## 0.25 ML O(hcp)/Ru(0001)-(2×2), N atom (bonded to 2 C and Ta; one of 5 alike) of intact adsorbed Ta(NMe2)5, at a coverage of 0.99/nm²
r2SCAN ΔSCF on r2SCAN+rVV10 geometries results
remark: not checked against measurements; the hole is probably overscreened in this small cell
core-level N 1s binding-energy shift (relative to N bonded to 2 C and Ta in gaseous Ta(NMe2)5, a mean over 5 such atoms, after adding the adsorbate-free surface's work function): 0.16 eV
final-state (screening) part of the N 1s shift (relative to N bonded to 2 C and Ta in gaseous Ta(NMe2)5, a mean over 5 such atoms, after adding the adsorbate-free surface's work function): -1.64 eV

## 4H-silicon carbide [P6₃mc], complex formed by gallium incorporated on the silicon sublattice and magnesium incorporated on the silicon sublattice, 4H polytype, charge state 0, point group Cs
HSE06 at r2SCAN's lattice results
average Mg–C bond length over 4 bonds to the defect Mg: 2.120 Å

## HfO₂ (polar orthorhombic, No. 29) doped with Y and Ta on 6.25% and 6.25% of the cation sites respectively, biaxially strained (+2%) (001) film, single Hf₂₈Y₂Ta₂O₆₄ SQS, coherent polarization reversal, O-crossing path through Pbcm (cation planes traversed)
DFT-PBEsol results
remark: the same calculation in r2SCAN+rVV10 missed its lab check; real films switch at far lower fields
ideal coercive field from the steepest point of the switching energy profile, forward: 17.0 MV/cm
E_c (intrinsic, max. path slope, backward): 17.3 MV/cm

## dinickel silicide [Pnma], Pt impurity, Δμ_i ≤ 0 and vacancy E_f ≥ 0 as the only bounds on the rich limits, no limits from other compounds
RPBE on r2SCAN geometries results
remark: the same calculation in r2SCAN missed its lab check
Q (V_Ni mechanism, equilibrium, Ni-rich, from the most stable site): 2.12 eV
Si-rich equilibrium activation enthalpy of diffusion via V_Ni, with its most stable site as the zero of energy: 1.35 eV

## a shorted capacitor of wurtzite Al0.67Sc0.33N (0001) between Ti-ended TiN(111) electrodes, 8 cation planes thick, ordered alloy with zigzag chains of the rarer cation, rock-salt TiN strained to fit the film, abrupt single-domain model, with Ta in place of the metal of the electrode's first plane at its top interface, polarized away from the top interface
PBEsol on r2SCAN+rVV10 geometries results
remark: not checked against measurements; the electrode is strained by up to 5.6%; an electrode reconstructed
top-interface electron Schottky barrier shift with respect to the unmodified interface: -0.04 eV

## 4H-SiC (P63mc) doped with selenium to 1.3×10²¹ cm⁻³ (2.78% of the silicon sites), neutral dopant in a periodic supercell, quasi-cubic site with 4 C neighbors, undoped r2SCAN lattice parameters, 3m site symmetry, without SOC
TASK on r2SCAN geometries results
remark: not checked against measurements; another form is close in energy, and other methods may prefer it; other states lie between the host-like edges
calculated doped-minus-undoped band gap difference using the host-like band edges: -0.073 eV

## reaction Mo((CH3)3CN)2(N(CH3)2)* → Mo((CH3)3CN)(N(CH3)2)* + (CH3)3CN* on Si-terminated Mo5Si3(110)
harmonic transition-state theory on r2SCAN+rVV10//rev-vdW-DF2 results
remark: the same calculation in rev-vdW-DF2 missed its lab check on barriers
decadic logarithm of the forward rate coefficient in s⁻¹ at 200 °C: 12.7
decadic logarithm of the forward rate coefficient in s⁻¹ at 300 °C: 12.7
decadic logarithm of the forward rate coefficient in s⁻¹ at 400 °C: 12.8

## non-crystalline HfO₂ layer over a non-crystalline InGa₃Zn₂O₈ underlayer, O vacancy with added 2 F (charge 0; 2.4 Å into the amorphous InGa3Zn2O8 from the interface; nearest its centre are F at 1.0 Å, F at 1.4 Å and Ga at 1.6 Å) in a stack
PBEsol on HSE06 geometries results
remark: atoms' shifts narrowly missed their lab check; one small model of the interface
initial-state O 1s chemical shift caused by the defect, mean over 2 atoms at d = 2.9 Å from the defect's centre, the 2nd highest of 3 groups there: 0.01 eV
change in O 1s binding energy on introducing the defect (initial-state model, single-atom value, highest among 3 kinds of site 2.9 Å from the defect centre): 0.15 eV
initial-state Ga 2p BE with the defect minus that without it, for one atom 3.0 Å from the defect center: -0.18 eV
initial-state Zn 2p BE with the defect minus that without it, for one atom 3.3 Å from the defect center: 0.18 eV
initial-state O 1s BE with the defect minus that without it, for one atom 3.4 Å from the defect center: -0.01 eV
initial-state Zn 2p BE with the defect minus that without it, for one atom 3.4 Å from the defect center: 0.06 eV

## Al2O3 on Al0.25Ga0.75N(0001), Ga atom (bonded to 4 N at 1.86 to 2.00 Å; 1.9 Å from the defect's centre; 1.6 Å into the Al0.25Ga0.75N from the interface at the N face (000-1) of Al0.25Ga0.75N) at an N dangling bond (backed by three Ga) (charge -1; 1.0 Å into the Al0.25Ga0.75N from the interface at the N face (000-1) of Al0.25Ga0.75N) in a stack
PBEsol ΔSCF on HSE06 geometries results
remark: atoms' shifts narrowly missed their lab check; one small model of the interface; the glass has partly ordered
Ga 2p core-level shift relative to the same atom in the defect-free structure: -0.88 eV
Ga 2p core-level shift in the initial-state approximation, with respect to the same atom in the absence of the defect: -0.83 eV
core-hole screening contribution to the Ga 2p shift with respect to the same atom in the absence of the defect: -0.05 eV

## reaction Mo((CH3)3CN)2(N(CH3)2)2(g) + 12 O2(g) → Mo(s) + 12 CO2(g) + 15 H2(g) + 2 N2(g)
RPBE//rev-vdW-DF2 results
remark: this method missed its lab check, putting depositions too far uphill
reaction energy (electronic): -42.20 eV
reaction free energy at 200 °C with each gas at 1 bar: -54.01 eV
reaction free energy at 300 °C with each gas at 1 bar: -55.91 eV
reaction free energy at 400 °C with each gas at 1 bar: -57.85 eV

## amorphous In-Ga-Zn oxide (In:Ga:Zn = 10:1:1), O atom (neighbours Ga at 1.90 Å (which has 4 O), In at 2.15 Å (5 O), In at 2.17 Å (5 O)), defect-free, quenched sample 7, 1 eV broadening, energy scale calibrated to ZnO's measured peak
LAK with a full core hole on r2SCAN geometries results
remark: not checked against measurements; a learned potential made the glass
O K-edge XANES peak height (absolute cross section, peak 1 of 3): 0.95 Mb
maximum cross-section σ_max of O K-edge absorption peak 2 of 3: 0.84 Mb
O K-edge XAS peak height (absolute cross section, 3rd of 3 peaks): 0.38 Mb

## the gas-phase protolysis TaF5 + PH3 → Ta(PH2)F4 + HF
transition-state theory with Eckart tunneling on CCSD(T)//ωB97X-D3(BJ) results
remark: the same calculation in ωB97M-V missed its lab check on rates; its basis overbinds saddles with such heavy atoms, so the barrier is probably too low
log10 of the high-pressure-limit rate constant (cm³ molecule⁻¹ s⁻¹) at 100 °C: -30.8
log10 of the high-pressure-limit rate constant (cm³ molecule⁻¹ s⁻¹) at 200 °C: -27.0
log10 of the high-pressure-limit rate constant (cm³ molecule⁻¹ s⁻¹) at 300 °C: -24.6
log10 of the high-pressure-limit rate constant (cm³ molecule⁻¹ s⁻¹) at 400 °C: -22.8

## ZrF₄(100) in the β phase, reaction Zr(OH)2* + F* + H2O(g) → Zr(OH)3* + HF(g) at a top Zr atom (originally bonded to 6 F), simulation cell with a 1.54 nm² cross-section parallel to the surface
ωB97M-V//r2SCAN+rVV10 results
remark: not checked against measurements
ligand-uptake reaction energy: 0.37 eV

## Al₂Sc [Fd-3m], single additional Sc atom, Al-site kick-out, with the displaced Al kept in the cell
RPBE + dilute-defect thermodynamics results
remark: not checked against measurements
effective energy of formation of the defect at low temperature, stoichiometric crystal: 4.26 eV

## GaF3(01-12) at its fivefold site, ligand transfer F* + SiCl3(CH3) → Cl* + SiFCl2(CH3), which hands Cl to a top Ga atom (originally bonded to 5 F), 2.01 nm² cell
rev-vdW-DF2//r2SCAN+rVV10 results
remark: not checked against measurements; the ligand ends on another atom
ΔE (most strongly bound state found → separated products): 0.66 eV

## polar orthorhombic (Pca21) HfO₂ with Tb on 12.5% of the cation sites and compensating vacancies on 3.12% of the O sites, fully relaxed at zero stress, one Hf₂₈Tb₄O₆₂ special quasirandom structure, uniform switching path that exchanges the polar and spacer layers
DFT (LDA) results
remark: not checked against measurements
energy barrier for polarization reversal: 47.8 meV per formula unit
reaction energy of polarization switching, E_final − E_initial, without dopant rearrangement: 45.9 meV per formula unit
half the switched polarization along c: 43.3 μC cm⁻²

## HZO [Pc], oxygen–zirconium divacancy, 1Hf+2Zr-coordinated O site (mean 2.11 Å), net spin polarization 0 μB in the -2 charge state and 1 μB in the -3 charge state
DFT (r2SCAN) results
remark: the host also self-traps holes; such values missed their lab check
emission FWHM at 0 K for hole capture in charge state -3: 0.51 eV

## hafnium silicate [I4₁/amd], manganese incorporated on the hafnium sublattice, charge +2, spin 5/2, about Cs symmetry, nucleus: Si with 4 O at 1.60 to 1.64 Å, 3.51 Å from the atom with the most spin
hybrid DFT (HSE06) results
remark: the isotropic part lacks core polarization
smallest-magnitude principal value of the ²⁹Si hyperfine tensor: 8.69 MHz
²⁹Si hyperfine parameter A_2 (principal values ordered by magnitude): 9.35 MHz
silicon-29 hyperfine interaction along the principal axis of strongest coupling: 10.1 MHz

## amorphous HfO₂ with 6.7 OH per nm², recoil ejection of Hf(OH) from the surface, Hf(OH) launched as a whole along the outward normal, its Hf having 5 bonds to surface O and lying 3.64 Å below the outermost atom, 1.19 nm² surface cell, T = 0 K
HSE06 on r2SCAN geometries results
remark: not checked against measurements; a learned potential made the glass
energy to remove a neutral Hf(OH) fragment to infinity without any relaxation: 19.91 eV

## cubic strontium titanate [Pm-3m], yttrium incorporated on the titanium sublattice
DD-RSH-CAM results
remark: set by a bond between the host's own atoms, which hardly bind the guest; this method missed its lab check
ε(+/-) − E_v: 1.11 eV
E_c − ε(+/-): 3.15 eV

## N vacancy near the interface of Si₃N₄ on the polar faces of Al₀.₂₅Ga₀.₇₅N, 3.4 Å into the amorphous Si3N4 from interface 1, the metal face, (0001), of Al0.25Ga0.75N against Si3N4, total charge +1, reaction: the N vacancy + H2 → 2 H on its cations
HISS + transition-state theory with a kT/h prefactor results
remark: one path at one site in one model; not checked against measurements
log10(k_forward [s⁻¹]), ZPE included, at 125 °C: 2.7
log10(k_forward [s⁻¹]), ZPE included, at 400 °C: 7.1
decadic logarithm of the ZPVE-corrected rate constant of the reverse reaction in s⁻¹ at 125 °C: -10.0
decadic logarithm of the ZPVE-corrected rate constant of the reverse reaction in s⁻¹ at 400 °C: -0.4

## dissociative step C₂H₂* → 2 CH* on the Si-terminated Mo₃Si(110) slab precovered to 11.8 N nm⁻², 1.35 nm² of surface per periodic cell
harmonic transition-state theory on rev-vdW-DF2 results
remark: this method missed its lab check on clean surfaces' barriers; the surface itself rearranges; the layer rearranges into a higher form than its reference, and a lower one may exist; the layer has a lower arrangement that the search missed; the layer rearranges into a lower form than its reference; may include a further rebuilding of the surface
decadic logarithm of the forward rate coefficient in s⁻¹ at 200 °C: -0.4
decadic logarithm of the forward rate coefficient in s⁻¹ at 300 °C: 1.9
decadic logarithm of the forward rate coefficient in s⁻¹ at 400 °C: 3.6
log10 of the reverse reaction rate per site in s⁻¹ at unit coverages and 300 °C: -3.8

## monoclinic ZrO2 [P21/c], N on O's site next to Y on Zr's site, charge -1, spin 1/2, on the O site with 4 Zr at a mean 2.21 Å, about C1 symmetry, nucleus: Y with 6 O at 2.15 to 2.34 Å and 1 N at 2.46 Å, part of the defect, 2.46 Å from the atom with the most spin
PBEsol on HSE06 geometries results
remark: this charge is never the stable one
N↑ − N↓ in the atom's Voronoi cell: 0.030 electrons

## adsorbate-free W₂N(001) (tetragonal, β-Mo₂N prototype), ordered monolayer of the thiol C12H26S (R-SH → RS* + ½ H2, R = dodecyl)
rev-vdW-DF2 results
remark: not checked against measurements; the uncoated surface has a lower, rebuilt form; a small difference, which magnifies errors
grafting energy per additional molecule between grafting densities of 3.64 and 5.46 nm⁻² (negative = favourable): -3.1 eV